compound & symmetry & system & method & work function [eV] \\
\hline
AlLa₂Si(010) slab & Amm2 & 4.5 Å film & HISS+SOC & 2.91 \\
PdRhSc₂(110) slab & P4/mmm & 4.5 Å film & vdW-DF-cx & 3.13 \\